α-quartz germanium dioxide [P3_121], Y_Ge center, charge +2, spin 3/2, about C1 symmetry, nucleus: O with 1 Ge at 1.83 Å and 1 Y at 2.27 Å, 2.92 Å from the atom with the most spin / HSE06 (remark: a lower, rearranged state exists; a state with opposed spins is lower; the ground state is unsure) / ¹⁷O A-tensor eigenvalue of smallest magnitude 28.5 MHz / ¹⁷O principal hyperfine coupling constant (middle by magnitude) 29.4 MHz / principal component of A(¹⁷O) with the largest absolute value -101 MHz / core spin-polarisation contribution to A_iso(¹⁷O) 36.9 MHz
one N atom on free-standing monolayer 1H-MoS2 with two S vacancies, one in each face and as close as they can be, at the penetration transition state / r²SCAN+rVV10 (remark: bonds of the sheet break open) / distance from the midplane of the sheet 0.00 angstrom / partial charge on N (Bader) -1.31 e / local magnetic moment of N (PAW sphere) 0.06 μB / closest N···Mo contact distance between guest and sheet 1.92 angstrom / maximum atomic displacement in the sheet 0.33 angstrom / sheet distortion energy ΔE_dist 1.20 eV
MgZnO2 [Pmc21], Li on Zn's site, an ordered alloy, in the growth that favours it most, with chemical potentials relative to the elements of -2.48 eV for Li and -2.18 eV for Zn / r²SCAN with HSE06 band edges + a polaron self-interaction correction (remark: the host itself is unstable; the chemical potentials are unsure; not checked against measurements) / formation energy at the VBM for charge state 0 1.71 eV
Ge-substituted GaSb (F-43m, 3.12% Ge occupancy on the Ga site, 5.5×10²⁰ cm⁻³), without spin-orbit coupling, r2SCAN+rVV10 cell size and shape kept as before doping, periodically spaced neutral dopants / LAK on r²SCAN geometries (remark: not checked against measurements) / impurity potential seen by electrons 0.14 eV from EC at a crystal momentum transfer of 0.89 Å⁻¹ (rms matrix element × V_cell) 140 eV Å³